DFT results

| crystal | space group | case | functional | remark | adsorption energy per N atom (against ½ N2, negative if bound, without zero-point energy) [eV] |
|---|---|---|---|---|---|
| Nb | Im-3m | free-standing 1.17 nm thick (110) film, 5 atomic layers, with 6.4 N atoms/nm² adsorbed in an ordered layer on the top face | DFT (r2SCAN) | not checked against measurements; magnetic here, unlike the bulk, perhaps spuriously | -2.00 |
| CoSi | P213 | free-standing 0.62 nm thick (110) film, 12 atomic layers, both faces Si-terminated and cut 0.58 Å above the next Co/Si layer, with 3.7 N atoms/nm² adsorbed in an ordered layer on the top face | DFT (r2SCAN) | not checked against measurements; magnetic here, unlike the bulk, perhaps spuriously; the adsorbed layer is unstable against desorbing as molecules | 0.26 |